Simulation summary

## amorphous InGaZnO₄ cooled from the melt at 3 K/ps, Zn atom (bonded to 4 O; 3.24 Å from the defect) at interstitial H (charge +1; as a hydroxyl; nearest metals Ga at 2.3 Å, Zn at 2.4 Å, Zn at 2.5 Å, Ga at 2.6 Å and Zn at 3.2 Å)
r2SCAN results
remark: not checked against measurements; a learned potential made the glass; without the cell's charged background, about 0.2 eV higher per unit of positive charge; with the core hole its sign may differ
initial-state Zn 1s binding energy relative to the average for zinc in the defect-free film: -0.34 eV
initial-state Zn 1s core-level binding energy shift relative to the same atom in the defect-free structure: 0.12 eV